DFT results

Pd3IrPt2Ge3 (Pm) by PBE (remark: doubtful: it includes the strain energy of another functional's geometry) → ΔH$_{f}$ -0.36 eV/atom
cubic ScN by PBEsol → DOS within ~0.4 eV of E$_{F}$ 0.042 states/eV per atom
α-Zr (P63/mmc), (11-20) surface, 9.7 Å film by r2SCAN → electron work function 3.07 eV [lab value: Zr (P63/mmc): work function 4.05 eV (thermionic)]
ordered W$_{0.5}$Mo$_{0.5}$S$_{1.5}$Se$_{0.5}$ (Cm), 2D form, 1 ML by LDA → average electron effective mass 0.40 m₀